β-Si3N4 [P63/m], interstitial N, charge -2, spin 1/2, about C1 symmetry, nucleus: N with 3 Si at 1.70 to 1.83 Å, 2.3 Å from the atom with the most spin | DD-PBE0 on HSE06 geometries (remark: this charge is never the stable one) | ¹⁴N Fermi contact hyperfine constant 6.48 MHz | ¹⁴N dipolar HFCC A_dip (A∥ = A_iso + 2A_dip) 5.04 MHz | ¹⁴N quadrupole coupling constant e²qQ/h -2.11 MHz | local spin population from Voronoi analysis 0.087 electrons